Computed values

| Crystal | Space group | Functional | Result | experiment |
|---|---|---|---|---|
| orthorhombic Cl2 Cs5 O4 Tc1 | No. 38 | r²SCAN+rVV10 shifted to the HSE06 gap | index of refraction for a-polarized light (589 nm) 1.78; refractive index along the b axis at 589 nm 1.76; RI at 589 nm (along c) 1.80 | - |
| rhombohedral I1 Li1 Pb1 Se1 | No. 160 | r²SCAN shifted to the HSE06 gap + SOC | ordinary-ray index of refraction at a wavelength of 589 nm 3.23; RI at 589 nm (along c) 3.16 | - |
| K2Pa(PO4)2 | P-3 | r²SCAN shifted to the HSE06 gap | ordinary-ray index of refraction at a wavelength of 589 nm 1.58; RI at 589 nm (along c) 1.59 | - |
| SrOsF6 | P-1 | r²SCAN shifted to the HSE06 gap | principal refractive index at 589 nm (30° from b) 1.63; RI at 589 nm (24° from the c axis) 1.65; refractive index n at 51° from [100] (λ = 589 nm) 1.70 | - |
| orthorhombic F8 Mg2 Na1 Ti1 | No. 65 | r²SCAN+U shifted to the HSE06 gap | index of refraction for a-polarized light (589 nm) 1.44; refractive index along the b axis at 589 nm 1.41; RI at 589 nm (along c) 1.44 | - |
| orthorhombic Br5 Cs1 Pb1 Tl2 | No. 71 | r²SCAN shifted to the HSE06 gap + SOC | index of refraction for a-polarized light (589 nm) 2.38; refractive index along the b axis at 589 nm 2.25; RI at 589 nm (along c) 2.39 | - |
| monoclinic K3 Np2 S6 Tl1 | No. 12 | r²SCAN+rVV10 shifted to the HSE06 gap | RI at 589 nm (31° from the c axis) 2.32; principal refractive index at 589 nm (17° from b) 2.54; refractive index n at 47° from [100] (λ = 589 nm) 2.78 | - |
| trigonal Cr1 K1 O8 W2 | No. 164 | r²SCAN+U shifted to the HSE06 gap | ordinary-ray index of refraction at a wavelength of 589 nm 1.87; RI at 589 nm (along c) 1.88 | - |
| EuAsO2Cl | P21/m | r²SCAN shifted to the HSE06 gap | principal refractive index at 589 nm (axis close to the bc-plane normal) 1.97; RI at 589 nm (5° from the c axis) 2.16; refractive index along the b axis at 589 nm 2.23 | - |
| orthorhombic Cd1 Cl1 Cs2 I3 | No. 71 | r²SCAN shifted to the HSE06 gap + SOC | index of refraction for a-polarized light (589 nm) 1.89; refractive index along the b axis at 589 nm 2.00; RI at 589 nm (along c) 2.01 | - |
| SiO2 | Ama2 | r²SCAN shifted to the HSE06 gap | index of refraction for a-polarized light (589 nm) 1.45; refractive index along the b axis at 589 nm 1.45; RI at 589 nm (along c) 1.46 | SiO2 (cristobalite): refractive index 1.484 (at 589 nm, in the basal plane); SiO2 (phase not stated): refractive index 1.555 (single crystal, at 630 nm, along c, uniaxial crystal) |
| monoclinic C$_{4}$H$_{12}$Cl$_{4}$Se$_{2}$Te | No. 14 | r²SCAN+rVV10 shifted to the HSE06 gap | RI at 589 nm (14° from the c axis) 2.09; refractive index n at 39° from [100] (λ = 589 nm) 2.78; refractive index along the b axis at 589 nm 2.88 | - |
| orthorhombic La1 Li1 S3 Sr1 | No. 62 | r²SCAN shifted to the HSE06 gap | index of refraction for a-polarized light (589 nm) 2.43; refractive index along the b axis at 589 nm 2.39; RI at 589 nm (along c) 2.44 | - |
| orthorhombic Cu1 S3 Sc1 Sr1 | No. 63 | r²SCAN shifted to the HSE06 gap | index of refraction for a-polarized light (589 nm) 2.82; refractive index along the b axis at 589 nm 2.63; RI at 589 nm (along c) 2.82 | - |
| monoclinic Ba1 Cu1 F7 Ru1 | No. 9 | r²SCAN shifted to the HSE06 gap | RI at 589 nm (6° from the c axis) 1.77; refractive index along the b axis at 589 nm 1.80; principal refractive index at 589 nm (axis close to the bc-plane normal) 2.04 | - |
| Ga7BN8 | Cm | r²SCAN shifted to the HSE06 gap | principal refractive index at 589 nm (axis nearly normal to the ab plane) 2.28; refractive index along the b axis at 589 nm 2.29; refractive index n at 3° from [100] (λ = 589 nm) 2.31 | - |
| monoclinic B12 H12 Ni1 | No. 15 | r²SCAN+rVV10 shifted to the HSE06 gap | refractive index n for 589 nm light polarised normal to (001) 1.79; refractive index along the b axis at 589 nm 1.79; index of refraction for a-polarized light (589 nm) 1.97 | - |
| rhombohedral La2 Na1 Pa1 S6 | No. 146 | r²SCAN+rVV10 shifted to the HSE06 gap | ordinary-ray index of refraction at a wavelength of 589 nm 2.47; RI at 589 nm (along c) 2.44 | - |
| orthorhombic Au1 Np1 Rb1 Se3 | No. 63 | r²SCAN+rVV10 shifted to the HSE06 gap | index of refraction for a-polarized light (589 nm) 2.74; refractive index along the b axis at 589 nm 2.57; RI at 589 nm (along c) 3.42 | - |
| orthorhombic F5 Fe4 O3 | No. 63 | r²SCAN+U shifted to the HSE06 gap | index of refraction for a-polarized light (589 nm) 1.79; refractive index along the b axis at 589 nm 2.25; RI at 589 nm (along c) 1.92 | - |
| tetragonal N2 Np1 O2 Sr2 | No. 139 | r²SCAN shifted to the HSE06 gap | ordinary-ray index of refraction at a wavelength of 589 nm 2.89; RI at 589 nm (along c) 2.34 | - |
| trigonal Cl6 Np1 Tl1 V1 | No. 163 | r²SCAN+U+rVV10 shifted to the HSE06 gap | ordinary-ray index of refraction at a wavelength of 589 nm 1.82; RI at 589 nm (along c) 1.79 | - |
| triclinic Co1 Ni1 O3 | No. 2 | r²SCAN+U shifted to the HSE06 gap | refractive index n at 45° from [100] (λ = 589 nm) 3.47; refractive index n at 48° from [100] (λ = 589 nm) 4.16; RI at 589 nm (21° from the c axis) 4.69 | - |
| monoclinic Bi2 Cr1 In1 O6 | No. 14 | r²SCAN+U shifted to the HSE06 gap | refractive index along the b axis at 589 nm 2.49; RI at 589 nm (45° from the c axis) 2.51; refractive index n at 10° from [100] (λ = 589 nm) 2.52 | - |
| monoclinic C2 F1 Lu1 Na2 O6 | No. 15 | r²SCAN shifted to the HSE06 gap | RI at 589 nm (32° from the c axis) 1.55; refractive index along the b axis at 589 nm 1.60; refractive index n at 35° from [100] (λ = 589 nm) 1.62 | - |
| Ho2O2(CN2) | P-3m1 | r²SCAN shifted to the HSE06 gap | ordinary-ray index of refraction at a wavelength of 589 nm 1.86; RI at 589 nm (along c) 2.22 | - |
| triclinic Ag1 C2 Mg1 O6 | No. 2 | r²SCAN shifted to the HSE06 gap | principal refractive index at 589 nm (60° from b) 1.76; RI at 589 nm (30° from the c axis) 2.51; refractive index n at 21° from [100] (λ = 589 nm) 2.90 | - |
| monoclinic K3 Na1 O6 Pb2 | No. 12 | r²SCAN shifted to the HSE06 gap | refractive index n for 589 nm light polarised normal to (001) 2.01; refractive index along the b axis at 589 nm 2.11; index of refraction for a-polarized light (589 nm) 2.11 | - |
| monoclinic Br2 Cl1 In1 Sr1 | No. 11 | r²SCAN+rVV10 shifted to the HSE06 gap | RI at 589 nm (17° from the c axis) 2.03; refractive index along the b axis at 589 nm 2.04; refractive index n at 14° from [100] (λ = 589 nm) 2.07 | - |
| rhombohedral At1 B12 Fr3 H12 | No. 166 | r²SCAN shifted to the HSE06 gap | ordinary-ray index of refraction at a wavelength of 589 nm 1.83; RI at 589 nm (along c) 1.82 | - |
| trigonal Br9 Cs3 Ge1 Sn2 | No. 164 | r²SCAN shifted to the HSE06 gap + SOC | ordinary-ray index of refraction at a wavelength of 589 nm 2.88; RI at 589 nm (along c) 2.86 | - |
| rhombohedral Ag3 Sc3 Se8 Zr1 | No. 166 | r²SCAN shifted to the HSE06 gap | ordinary-ray index of refraction at a wavelength of 589 nm 3.61; RI at 589 nm (along c) 3.20 | - |